Calculated properties

Compound  Case  Method  Remark  Result
unsupported (111) nanosheet comprising 5 cationic layers of c-ZrO2 (Fm-3m)  HF uptake: 1 per 45 Å² per face  r2SCAN+rVV10  not checked against measurements; the film left that phase as it relaxed, and what it became depends on the search  avg. bond length of surface F (bound to 1 cation) 1.93 Å; average Bader charge q(F) at surface sites with 1 nearest-neighbour cation -0.71 e; mean surface M–(μ_3-O) bond distance 2.17 Å; average net atomic charge (Bader) of surface oxygen with 3 cation neighbors -1.33 e; mean surface M–(μ_4-O) bond distance 2.23 Å; average net atomic charge (Bader) of surface oxygen with 4 cation neighbors -1.35 e
freestanding (100)-oriented tetragonal HfO2 (P42/nmc) thin film with a thickness of 8 cation layers  1 O removed from each face of the 37 Å² slab cell with 2 F added for each one, indexed using cell edges of 3.6, 3.6 and 5.2 Å  r2SCAN+rVV10  not checked against measurements; it may have no barrier to the lower form; only metastable  avg. bond length of surface F (bound to 1 cation) 1.91 Å; average Bader charge q(F) at surface sites with 1 nearest-neighbour cation -0.69 e; mean surface M–(μ_2-F) bond distance 2.20 Å; average net atomic charge (Bader) of surface fluorine with 2 cation neighbors -0.78 e; mean surface M–(μ_3-O) bond distance 2.09 Å; average net atomic charge (Bader) of surface oxygen with 3 cation neighbors -1.29 e